DFT results

monoclinic B₂S₂O₉ (C2), isolated sheet, 1-layer slab / r2SCAN+D4 / E_vac − E_VBM: 9.97 eV